{"compound": "amorphous InGaZnO₄ (a-InGaZnO₄)", "system": "In atom (bonded to 5 O at 2.05 to 2.20 Å), non-defective cell, melt-quench realization 3", "method": "r²SCAN", "remark": "such values missed their lab check, which had only other elements; a learned potential made the glass", "quadrupole coupling constant C_Q of ¹¹⁵In [MHz]": 168, "ηQ": 0.73}
{"compound": "amorphous 2:2:1 indium-gallium-zinc oxide", "system": "In atom (bonded to 5 O; 3.98 Å from the defect) at interstitial H (charge -1; as H on metal; nearest metals Ga at 1.6 Å, In at 2.7 Å, Zn at 2.8 Å, In at 3.1 Å and Ga at 3.5 Å)", "method": "HSE06 on r2SCAN geometries", "remark": "such values missed their lab check, which had only other elements; a learned potential made the glass; usually not the lowest form at this charge; includes a lasting rearrangement of the glass; the sign means little, as η is near 1", "quadrupole coupling constant C_Q of ¹¹⁵In [MHz]": -159}
{"compound": "amorphous 5:1:3 indium-gallium-zinc oxide", "system": "In atom (with a share of the trapped electrons; neighbours O at 2.17, 2.21, 2.30, 2.34 and 2.39 Å; nearest metal Zn at 3.11 Å; 2.78 Å from the defect) at interstitial H (charge -1; as a hydroxyl; nearest metals Zn at 2.4 Å, In at 2.6 Å, In at 2.7 Å, In at 2.7 Å and In at 2.8 Å)", "method": "LAK on r2SCAN geometries", "remark": "such values missed their lab check, which had only other elements; a learned potential made the glass; it may ionize in a larger cell; metals trap two of the electrons, and in HSE06 such forms are almost never as stable as charge +1", "quadrupole coupling constant C_Q of ¹¹⁵In [MHz]": -208, "ηQ": 0.40}
{"compound": "amorphous In-Ga-Zn oxide (In:Ga:Zn = 2:1:2)", "system": "In atom (bonded to 6 O; 3.83 Å from the defect) at interstitial H (charge -1; as H on metal; nearest metals In at 1.9 Å, In at 2.0 Å, Zn at 3.1 Å, Zn at 3.3 Å and Zn at 3.5 Å)", "method": "r²SCAN", "remark": "such values missed their lab check, which had only other elements; a learned potential made the glass; usually not the lowest form at this charge; includes a lasting rearrangement of the glass", "quadrupole coupling constant C_Q of ¹¹⁵In [MHz]": 311, "ηQ": 0.75}
{"compound": "amorphous In₂O₃ (a-In₂O₃)", "system": "In atom (neighbours O at 2.13, 2.24, 2.24, 2.24 and 2.36 Å; H at 1.78 Å; nearest metal In at 3.16 Å; 1.78 Å from the defect) at an O vacancy holding two H (charge 0; as two H on metals; the missing O was bonded to 4 In; nearest metals In at 1.8 Å, In at 2.4 Å, In at 2.5 Å, In at 3.1 Å and In at 3.7 Å)", "method": "LAK on r2SCAN geometries", "remark": "such values missed their lab check, which had only other elements; a learned potential made the glass", "quadrupole coupling constant C_Q of ¹¹⁵In [MHz]": -269, "ηQ": 0.49}
{"compound": "amorphous ternary oxide containing indium and zinc in a mole ratio of 1 to 3", "system": "In atom (bonded to 6 O; 3.92 Å from the defect) at interstitial H (charge -1; as a hydroxyl; nearest metals Zn at 2.2 Å, Zn at 2.4 Å, Zn at 2.4 Å, Zn at 2.4 Å and Zn at 2.4 Å)", "method": "LAK on r2SCAN geometries", "remark": "such values missed their lab check, which had only other elements; a learned potential made the glass; it may ionize in a larger cell; metals trap two of the electrons, and in HSE06 such forms are almost never as stable as charge +1", "quadrupole coupling constant C_Q of ¹¹⁵In [MHz]": 141}
{"compound": "amorphous In-Ga-Zn oxide (In:Ga:Zn = 1:1:2)", "system": "In atom (bonded to 5 O; to 6 O without the defect; 2.46 Å from the defect) at an O vacancy holding one H (charge +1; as H on metal; the missing O was bonded to 2 In and 2 Zn; nearest metals Zn at 1.9 Å, In at 2.1 Å, In at 2.5 Å, Zn at 3.0 Å and Ga at 3.4 Å)", "method": "LAK on r2SCAN geometries", "remark": "such values missed their lab check, which had only other elements; a learned potential made the glass", "quadrupole coupling constant C_Q of ¹¹⁵In [MHz]": -249}
{"compound": "amorphous In-Ga-Zn oxide (In:Ga:Zn = 10:1:1)", "system": "In atom (bonded to 5 O; 2.85 Å from the defect) at interstitial H (charge -1; as a hydroxyl; nearest metals In at 2.5 Å, In at 2.8 Å, In at 2.8 Å, Ga at 2.8 Å and Zn at 2.9 Å)", "method": "HSE06 on r2SCAN geometries", "remark": "such values missed their lab check, which had only other elements; a learned potential made the glass; it may ionize in a larger cell; metals trap two of the electrons, and in HSE06 such forms are almost never as stable as charge +1; includes a lasting rearrangement of the glass", "quadrupole coupling constant C_Q of ¹¹⁵In [MHz]": 271}
{"compound": "amorphous 3:1:2 indium-gallium-zinc oxide", "system": "In atom (bonded to 6 O at 2.09 to 2.35 Å), non-defective cell, melt-quench realization 7", "method": "r2SCAN with semicore states", "remark": "such values missed their lab check, which had only other elements; a learned potential made the glass", "quadrupole coupling constant C_Q of ¹¹⁵In [MHz]": -292}
{"compound": "amorphous In-Ga-Zn oxide (In:Ga:Zn = 2:1:1)", "system": "In atom (bonded to 5 O and 1 H; to 6 O without the defect; 2.07 Å from the defect) at an O vacancy holding two H (charge +2; as one H on metal and a hydroxyl; the missing O was bonded to 2 In and 2 Zn; nearest metals Zn at 1.9 Å, In at 2.2 Å, In at 2.2 Å, Zn at 2.6 Å and Zn at 3.5 Å)", "method": "r²SCAN", "remark": "such values missed their lab check, which had only other elements; a learned potential made the glass", "quadrupole coupling constant C_Q of ¹¹⁵In [MHz]": -244, "ηQ": 0.37}
{"compound": "amorphous 5:1:6 indium-gallium-zinc oxide", "system": "In atom (neighbours O at 2.03, 2.13, 2.22 and 2.24 Å; H at 1.85 Å; nearest metal Ga at 2.85 Å; 1.85 Å from the defect) at an O vacancy holding one H (charge -1; as H on metal; the missing O was bonded to 1 In, 1 Ga and 2 Zn; nearest metals Zn at 2.0 Å, In at 2.1 Å, Zn at 2.3 Å, Ga at 2.4 Å and Zn at 2.9 Å)", "method": "r²SCAN", "remark": "such values missed their lab check, which had only other elements; a learned potential made the glass; it may ionize in a larger cell; metals trap two of the electrons, and in HSE06 such forms are almost never as stable as charge +1", "quadrupole coupling constant C_Q of ¹¹⁵In [MHz]": 126, "ηQ": 0.53}
{"compound": "amorphous In-Ga-Zn oxide (In:Ga:Zn = 1:3:6)", "system": "In atom (bonded to 6 O; 3.80 Å from the defect) at an O vacancy (charge 0; the missing O was bonded to 2 Ga and 1 Zn; nearest metals Ga at 1.3 Å, Ga at 1.3 Å, Zn at 3.0 Å, Zn at 3.0 Å and Zn at 3.5 Å)", "method": "LAK on r2SCAN geometries", "remark": "such values missed their lab check, which had only other elements; a learned potential made the glass; includes a lasting rearrangement of the glass", "quadrupole coupling constant C_Q of ¹¹⁵In [MHz]": -230}
{"compound": "amorphous 4:2:3 indium-gallium-zinc oxide", "system": "In atom (bonded to 5 O; 3.25 Å from the defect) at interstitial H (charge +1; as a hydroxyl; nearest metals Zn at 2.2 Å, Zn at 2.6 Å, In at 2.6 Å, In at 2.7 Å and In at 2.8 Å)", "method": "LAK on r2SCAN geometries", "remark": "such values missed their lab check, which had only other elements; a learned potential made the glass", "quadrupole coupling constant C_Q of ¹¹⁵In [MHz]": 166}
{"compound": "amorphous ternary oxide containing indium and gallium in a mole ratio of 1 to 1", "system": "In atom (bonded to 6 O at 2.04 to 2.38 Å), non-defective cell, melt-quench realization 3", "method": "r2SCAN with semicore states", "remark": "such values missed their lab check, which had only other elements; a learned potential made the glass", "quadrupole coupling constant C_Q of ¹¹⁵In [MHz]": 268}
{"compound": "amorphous 3:1:1 indium-gallium-zinc oxide", "system": "In atom (bonded to 6 O at 2.03 to 2.46 Å), non-defective cell, melt-quench realization 1", "method": "r2SCAN with semicore states", "remark": "such values missed their lab check, which had only other elements; a learned potential made the glass; the sign means little, as η is near 1", "quadrupole coupling constant C_Q of ¹¹⁵In [MHz]": -312}
{"compound": "amorphous ternary oxide containing indium and zinc in a mole ratio of 1 to 1", "system": "In atom (bonded to 5 O and 1 H; to 5 O without the defect; 1.93 Å from the defect) at interstitial H (charge -1; as H on metal; nearest metals Zn at 1.8 Å, In at 1.9 Å, Zn at 2.0 Å, Zn at 3.0 Å and In at 3.1 Å)", "method": "LAK on r2SCAN geometries", "remark": "such values missed their lab check, which had only other elements; a learned potential made the glass; it may ionize in a larger cell; usually not the lowest form at this charge", "quadrupole coupling constant C_Q of ¹¹⁵In [MHz]": -123}
{"compound": "amorphous 3:2:1 indium-gallium-zinc oxide", "system": "In atom (bonded to 5 O; 3.51 Å from the defect) at an O vacancy holding two H (charge +2; as one H on metal and a hydroxyl; the missing O was bonded to 2 In, 1 Ga and 1 Zn; nearest metals Ga at 1.9 Å, Zn at 2.4 Å, In at 2.7 Å, In at 3.0 Å and In at 3.7 Å)", "method": "HSE06 on r2SCAN geometries", "remark": "such values missed their lab check, which had only other elements; a learned potential made the glass", "quadrupole coupling constant C_Q of ¹¹⁵In [MHz]": 208}